First-principles data

Formula & Symmetry & Method & Result \\
\hline
AlGaCu$_2$Ca & No. 44 & DFT-r2SCAN & Ca 3d partial density of states at the Fermi level per eV per Ca atom 0.46; Cu 3d partial density of states at the Fermi level per eV per Cu atom 0.11; Ga 4s partial density of states at the Fermi level per eV per Ga atom 0.042; Ga 4p partial density of states at the Fermi level per eV per Ga atom 0.58; Al 3p partial density of states at the Fermi level per eV per Al atom 0.45 \\
C$_{16}$H$_{15}$Br$_3$S$_2$ & No. 2 & r2SCAN+rVV10 & ΔE(VB1–VB2) 0.10 eV \\
Na2LaAcSe4 & P2/m & r2SCAN+rVV10 shifted to the HSE06 gap & long-wavelength refractive index 2.32; high-frequency dielectric constant 5.38; refractive index at 589 nm 2.47; static electronic birefringence 0.113; optical anisotropy Δn (589 nm) 0.139; ν$_d$ 11 \\
Ag$_2$SrTeO$_6$ & No. 14 & DFT-r2SCAN & oxygen 2p occupation number per atom 5.0; centroid of the occupied O 2p PDOS (E$_{VBM}$ = 0) -2.98 eV \\